DFT results

At the hybrid DFT (HSE06) level, BiNpN [P4/nmm] shows a calculated band gap of 0.00 eV.

At the r²SCAN+rVV10 level, Cs$_2$Cu$_2$ZrS$_4$ [C222] shows a field gradient Vzz (Cs) of -5.32 ×10²¹ V/m², a field gradient's asymmetry (Cs) of 0.02, a quadrupole coupling size (Cs) of 0.441 MHz, a highest NQR line (Cs) of 0.095 MHz, a field gradient Vzz (Zr) of 6.35 ×10²¹ V/m² and a field gradient's asymmetry (Zr) of 0.04.

At the DFT (r2SCAN) level, Ca$_2$ZnSn$_3$ [P6$_3$/mmc] shows an interband ε2 (3 eV) of 21 and an interband ε2 (5 eV) of 6.3.

According to r²SCAN+U, CoP$_4$O$_{12}$ [P$\bar{1}$] has an effective density of valence states at 300 K of 2.3e+20 per cm³, a distance to the next valence band of its spin of 0.02 eV and a distance to the valence top of the other spin of 0.08 eV.

According to DFT (r2SCAN), PdV4S8 [P63/mmc] has a net magnetic moment of 0.00 μB per atom.

At the DFT (r2SCAN) level, Ti$_2$ZnGa [P4/mmm] shows a nearest neighbours (Ga–Ga) of 2.78 Å, a nearest neighbours (Ti–Ti) of 2.78 Å and a nearest neighbours (Zn–Zn) of 2.78 Å.

At the DFT (r2SCAN) level, Nb$_2$Ru$_5$GaSi$_2$ [P4/mbm] shows a formation energy of -0.51 eV per atom.

According to DFT (r2SCAN), Ti$_6$Si$_2$P [P$\bar{6}$2m] has a shear modulus of 94.3 GPa, a Young's modulus of 235 GPa, a Poisson ratio of 0.25, a density of 4.52 g/cm³, a hydrostatic bulk modulus of 154 GPa and a universal anisotropy index of 0.17.

According to DFT (r2SCAN), ZnSn(SO4)3 [R3c] has an electron density of states mass of 0.54 m_e, an effective density of conduction states at 300 K of 9.9e+18 per cm³, a distance to the next conduction band of 2.25 eV, a hole mass of 7.5 m_e, a hole density of states mass of 5.6 m_e and an effective density of valence states at 300 K of 3.3e+20 per cm³.

At the DFT (r2SCAN) level, Ba$_8$Hf$_3$Sb$_4$O$_{24}$ [I4/mmm] shows a mean Bader basin volume (Ba) of 21.9 Å³, a mean Bader basin volume (Hf) of 9.9 Å³, a mean Bader basin volume (Sb) of 8.9 Å³ and a mean Bader basin volume (O) of 13.6 Å³.

According to DFT (r2SCAN), Zr$_8$C$_5$N$_3$ [R$\bar{3}$m] has an electrons per atom (filled shells, Zr 4d) of 2.6, a band centre from the Fermi level (filled shells, Zr 4d) of -3.84 eV, an electrons per atom (filled shells, C 2p) of 3.3, a band centre from the Fermi level (filled shells, C 2p) of -3.23 eV, an electrons per atom (filled shells, N 2p) of 4.2 and a band centre from the Fermi level (filled shells, N 2p) of -4.64 eV.

At the r²SCAN+rVV10 level, Rb$_2$Sb$_2$Te$_3$S [P1] shows a mean Bader charge (Rb) of 0.80 e, a mean Bader charge (Sb) of 0.69 e, a mean Bader charge (Te) of -0.66 e and a mean Bader charge (S) of -1.00 e.